| Formula | Symmetry | Method | Result |
|---|---|---|---|
| Zr3Mg | Pm-3n | LDA (VWN) | calculated electronic band gap 0.00 eV |
| In2AlP3 | P3m1 | GGA-PBE | calculated smallest valence-to-conduction band gap at the same k-point 1.227 eV |